DFT results

According to HSE06 on r2SCAN geometries, In$_2$O$_3$ (space group Ia-3) with 6.25% of the In atoms replaced by Ti (1.9×10²¹ cm⁻³) (periodically repeated neutral dopants, site with 6 O neighbors and point symmetry 2, r2SCAN lattice constants of the pristine host, no SOC) (remark: this method missed its lab check; another form is close in energy, and other methods may prefer it) has a band-filling shift of the absorption edge for as many electrons in the rigid bands of the dopant-free host of 1.735 eV, an optical effective mass of the undoped host in the rigid-band approximation at the same electron concentration of 0.440 mₑ and an unscreened free-carrier plasma energy from rigid filling of the undoped host's conduction bands to the same electron concentration of 2.45 eV.
At the LAK on r2SCAN geometries level, GaAs (F-43m) with Te on 3.12% of the As sites (6.9×10²⁰ cm⁻³) (periodic array of neutral dopants, at the undoped r2SCAN lattice, no spin-orbit coupling) (remark: the same calculation in HSE06 missed its lab check; the sampled k-points may miss some valleys) shows an absorption-edge upshift ΔE (undoped host + jellium, same electron concentration n) of 0.636 eV, an optical effective mass for the same electron doping modelled by a uniform neutralising background instead of dopants of 0.211 mₑ and a Drude plasma frequency of the pristine host with the same electron concentration and a uniform compensating background of 2.12 eV.
According to HSE06 on r2SCAN geometries, boron-doped germanium (Fd-3m) with a substitutional dopant concentration of 6.8×10²⁰ cm⁻³ (1.56 at.%) (periodically doped with neutral impurities, r2SCAN cell parameters from before doping, excluding SOC, CB edge read at the L point) (remark: this method missed its lab check) has a shift of the absorption edge to higher energy of 0.547 eV, a m*$_h$,opt of 0.292 mₑ and a bare plasma frequency ω$_p$ of 1.80 eV.
At the TASK on r2SCAN geometries level, SnO2 (P42/mnm) with Cl on 1.56% of the O sites (8.6×10²⁰ cm⁻³) (periodic array of neutral dopants, at the undoped r2SCAN lattice, site symmetry mm2, no spin-orbit coupling) (remark: the same calculation in HSE06 missed its lab check; another form is close in energy, and other methods may prefer it) shows a band-filling shift of the absorption edge for as many electrons in the rigid bands of the dopant-free host of 1.202 eV, an optical effective mass of the undoped host in the rigid-band approximation at the same electron concentration of 0.388 mₑ and an unscreened free-carrier plasma energy from rigid filling of the undoped host's conduction bands to the same electron concentration of 1.75 eV.
According to TASK on r2SCAN geometries, GaAs (space group F-43m) doped with 3.4×10²⁰ cm⁻³ Cd occupying 1.56% of the Ga sublattice (periodic dopants in charge state q = 0, undoped lattice parameters from r2SCAN, w/o SOC) (remark: the same calculation in HSE06 missed its lab check) has a shift of the absorption edge to higher energy of 0.223 eV, a m*$_h$,opt of 0.410 mₑ and a bare plasma frequency ω$_p$ of 1.07 eV.
At the TASK on r2SCAN geometries level, the P6₃mc phase of ZnO with 2.08% of its zinc atoms replaced by antimony (8.8×10²⁰ cm⁻³) (neutral dopants in a periodic supercell, lattice constants fixed at the undoped r2SCAN values, 3m site symmetry, without SOC) (remark: the same calculation in HSE06 missed its lab check; another form is close in energy, and other methods may prefer it) shows a band-filling shift of the absorption edge for as many electrons in the rigid bands of the dopant-free host of 1.097 eV, an optical effective mass of the undoped host in the rigid-band approximation at the same electron concentration of 0.432 mₑ and an unscreened free-carrier plasma energy from rigid filling of the undoped host's conduction bands to the same electron concentration of 1.68 eV.
According to r²SCAN, P-doped SnO$_2$ (P42/mnm, 6.25% of Sn sites substituted, 1.7×10²¹ cm⁻³) (periodic dopants in charge state q = 0, undoped lattice parameters from r2SCAN, w/o SOC) (remark: the same calculation in HSE06 missed its lab check) has a band-filling shift of the absorption edge for as many electrons in the rigid bands of the dopant-free host of 1.818 eV, an optical effective mass of the undoped host in the rigid-band approximation at the same electron concentration of 0.454 mₑ and an unscreened free-carrier plasma energy from rigid filling of the undoped host's conduction bands to the same electron concentration of 2.29 eV.
At the TASK on r2SCAN geometries level, InAs (space group F-43m) doped with 5.6×10²⁰ cm⁻³ Mg occupying 3.12% of the In sublattice (periodic dopant array, charge state q = 0, cell fixed to the undoped r2SCAN+rVV10 lattice, no SOC) (remark: the same calculation in HSE06 missed its lab check) shows a rigid-band blue shift of the absorption edge of the undoped host at the same hole density of 0.365 eV, an optical effective mass of the undoped host at the same hole concentration in the rigid-band approximation of 0.460 mₑ and an unscreened plasma energy of the undoped host in the rigid-band approximation at the same hole concentration of 1.29 eV.
According to HSE06 on r2SCAN geometries, Br-doped ZnO (P63mc, 6.25% of O sites substituted, 2.6×10²¹ cm⁻³) (periodic dopants in charge state q = 0, undoped lattice parameters from r2SCAN, w/o SOC) (remark: this method missed its lab check) has a band-filling shift of the absorption edge for as many electrons in the rigid bands of the dopant-free host of 1.999 eV, an optical effective mass of the undoped host in the rigid-band approximation at the same electron concentration of 0.550 mₑ and an unscreened free-carrier plasma energy from rigid filling of the undoped host's conduction bands to the same electron concentration of 2.57 eV.
According to TASK on r2SCAN geometries, Ge (Fd-3m) with B on 0.463% of the Ge sites (2.0×10²⁰ cm⁻³) (periodic array of neutral dopants, at the undoped r2SCAN lattice, no spin-orbit coupling, conduction band edge taken at L) (remark: the same calculation in HSE06 missed its lab check) has a shift of the absorption edge to higher energy of 0.318 eV, a m*$_h$,opt of 0.240 mₑ and a bare plasma frequency ω$_p$ of 1.08 eV.
At the LAK on r2SCAN geometries level, InP (space group F-43m) doped with 3.1×10²⁰ cm⁻³ Mg occupying 1.56% of the In sublattice (periodic dopant array, charge state q = 0, cell fixed to the undoped r2SCAN+rVV10 lattice, no SOC) (remark: the same calculation in HSE06 missed its lab check) shows a shift of the absorption edge to higher energy of 0.219 eV, a m*$_h$,opt of 0.553 mₑ and a bare plasma frequency ω$_p$ of 0.874 eV.
At the r²SCAN level, GaAs (space group F-43m) doped with 3.4×10²⁰ cm⁻³ Ge occupying 1.56% of the Ga sublattice (periodic dopants in charge state q = 0, undoped lattice parameters from r2SCAN, w/o SOC) (remark: the same calculation in HSE06 missed its lab check; the sampled k-points may miss some valleys) shows an absorption-edge upshift ΔE (undoped host + jellium, same electron concentration n) of 0.663 eV, an optical effective mass for the same electron doping modelled by a uniform neutralising background instead of dopants of 0.176 mₑ and a Drude plasma frequency of the pristine host with the same electron concentration and a uniform compensating background of 1.64 eV.
At the r²SCAN level, Nb-doped InGaZnO$_4$ (R3m, 25% of Ga sites substituted, 3.1×10²¹ cm⁻³) (crystalline, Ga and Zn in distinct layers, ordered neutral dopants, lattice constants fixed at pristine r2SCAN values, dopant site symmetry m, SOC neglected) (remark: the same calculation in HSE06 missed its lab check; another form is close in energy, and other methods may prefer it; dopant states pin the Fermi level, so the carrier count is an estimate) shows a band-filling shift of the absorption edge for as many electrons in the rigid bands of the dopant-free host of 1.796 eV, an optical effective mass of the undoped host in the rigid-band approximation at the same electron concentration of 0.621 mₑ and an unscreened free-carrier plasma energy from rigid filling of the undoped host's conduction bands to the same electron concentration of 2.33 eV.
At the LAK on r2SCAN geometries level, InAs (space group F-43m) doped with 2.8×10²⁰ cm⁻³ Mg occupying 1.56% of the In sublattice (periodic dopant array, charge state q = 0, cell fixed to the undoped r2SCAN+rVV10 lattice, no SOC) (remark: the same calculation in HSE06 missed its lab check) shows a rigid-band blue shift of the absorption edge of the undoped host at the same hole density of 0.239 eV, an optical effective mass of the undoped host at the same hole concentration in the rigid-band approximation of 0.482 mₑ and an unscreened plasma energy of the undoped host in the rigid-band approximation at the same hole concentration of 0.891 eV.
At the r²SCAN level, InAs (F-43m) with Si on 3.12% of the As sites (5.6×10²⁰ cm⁻³) (periodic array of neutral dopants, at the undoped r2SCAN+rVV10 lattice, no spin-orbit coupling) (remark: the same calculation in HSE06 missed its lab check) shows a shift of the absorption edge to higher energy of 0.395 eV, a m*$_h$,opt of 0.471 mₑ and a bare plasma frequency ω$_p$ of 1.28 eV.
According to TASK on r2SCAN geometries, SnO2 (P42/mnm) with Nb on 2.08% of the Sn sites (5.7×10²⁰ cm⁻³) (periodic array of neutral dopants, at the undoped r2SCAN lattice, no spin-orbit coupling) (remark: the same calculation in HSE06 missed its lab check; dopant states pin the Fermi level, so the carrier count is an estimate) has a band-filling shift of the absorption edge for as many electrons in the rigid bands of the dopant-free host of 0.779 eV, an optical effective mass of the undoped host in the rigid-band approximation at the same electron concentration of 0.337 mₑ and an unscreened free-carrier plasma energy from rigid filling of the undoped host's conduction bands to the same electron concentration of 1.28 eV.
According to r²SCAN, monoclinic Ga$_2$O$_3$ (β phase, C2/m) with a substitutional Si density of 9.5×10²⁰/cm³ (2.5% of the Ga lattice sites) (ordered array of neutral impurities, 4 nearest-neighbor O, pure host's r2SCAN lattice, spin-orbit coupling neglected) (remark: the same calculation in HSE06 missed its lab check) has a band-filling shift of the absorption edge for as many electrons in the rigid bands of the dopant-free host of 1.048 eV, an optical effective mass of the undoped host in the rigid-band approximation at the same electron concentration of 0.426 mₑ and an unscreened free-carrier plasma energy from rigid filling of the undoped host's conduction bands to the same electron concentration of 1.76 eV.
According to HSE06 on r2SCAN geometries, Cl-doped SnO$_2$ (P42/mnm, 3.12% of O sites substituted, 1.7×10²¹ cm⁻³) (host at its undoped r2SCAN lattice constants, regularly spaced neutral dopants with local mm2 symmetry, without spin-orbit effects) (remark: this method missed its lab check; another form is close in energy, and other methods may prefer it) has a band-filling shift of the absorption edge for as many electrons in the rigid bands of the dopant-free host of 1.856 eV, an optical effective mass of the undoped host in the rigid-band approximation at the same electron concentration of 0.430 mₑ and an unscreened free-carrier plasma energy from rigid filling of the undoped host's conduction bands to the same electron concentration of 2.35 eV.
According to LAK on r2SCAN geometries, β-Ga$_2$O$_3$ (C2/m) with substitutional Cl_O at a concentration of 1.6×10²¹ cm⁻³ (2.78% of O sites) (r2SCAN cell dimensions of the dopant-free crystal, periodic neutral dopants, site 3-fold coordinated by Ga (1 of these tetrahedral), local point group m, spin-orbit effects excluded) (remark: the same calculation in HSE06 missed its lab check) has a band-filling shift of the absorption edge for as many electrons in the rigid bands of the dopant-free host of 1.350 eV, an optical effective mass of the undoped host in the rigid-band approximation at the same electron concentration of 0.483 mₑ and an unscreened free-carrier plasma energy from rigid filling of the undoped host's conduction bands to the same electron concentration of 2.13 eV.
At the HSE06 on r2SCAN geometries level, La-doped ZnO (P63mc, 6.25% of Zn sites substituted, 2.6×10²¹ cm⁻³) (periodic dopants in charge state q = 0, undoped lattice parameters from r2SCAN, w/o SOC) (remark: this method missed its lab check) shows a band-filling shift of the absorption edge for as many electrons in the rigid bands of the dopant-free host of 1.999 eV, an optical effective mass of the undoped host in the rigid-band approximation at the same electron concentration of 0.550 mₑ and an unscreened free-carrier plasma energy from rigid filling of the undoped host's conduction bands to the same electron concentration of 2.57 eV.
According to TASK on r2SCAN geometries, Mg-doped GaAs (F-43m, 6.25% of Ga sites substituted, 1.4×10²¹ cm⁻³) (periodic dopants in charge state q = 0, undoped lattice parameters from r2SCAN, w/o SOC) (remark: the same calculation in HSE06 missed its lab check) has a rigid-band blue shift of the absorption edge of the undoped host at the same hole density of 0.637 eV, an optical effective mass of the undoped host at the same hole concentration in the rigid-band approximation of 0.425 mₑ and an unscreened plasma energy of the undoped host in the rigid-band approximation at the same hole concentration of 2.11 eV.
At the HSE06 on r2SCAN geometries level, Ge-doped InAs (F-43m, 6.25% of As sites substituted, 1.1×10²¹ cm⁻³) (periodic dopant array, charge state q = 0, cell fixed to the undoped r2SCAN+rVV10 lattice, no SOC) (remark: this method missed its lab check) shows a rigid-band blue shift of the absorption edge of the undoped host at the same hole density of 0.592 eV, an optical effective mass of the undoped host at the same hole concentration in the rigid-band approximation of 0.477 mₑ and an unscreened plasma energy of the undoped host in the rigid-band approximation at the same hole concentration of 1.79 eV.
According to HSE06 on r2SCAN geometries, InP (space group F-43m) doped with 6.1×10²⁰ cm⁻³ Si occupying 3.12% of the P sublattice (periodic dopant array, charge state q = 0, cell fixed to the undoped r2SCAN+rVV10 lattice, no SOC) (remark: this method missed its lab check) has a shift of the absorption edge to higher energy of 0.234 eV, a m*$_h$,opt of 0.494 mₑ and a bare plasma frequency ω$_p$ of 1.31 eV.
At the r²SCAN level, Tl-substituted Ge (Fd-3m, dopant site fraction 3.12%, dopant density 1.4×10²¹ cm⁻³) (periodically doped with neutral impurities, r2SCAN cell parameters from before doping, excluding SOC, CB edge read at the L point) (remark: the same calculation in HSE06 missed its lab check) shows a rigid-band blue shift of the absorption edge of the undoped host at the same hole density of 0.923 eV, an optical effective mass of the undoped host at the same hole concentration in the rigid-band approximation of 0.316 mₑ and an unscreened plasma energy of the undoped host in the rigid-band approximation at the same hole concentration of 2.44 eV.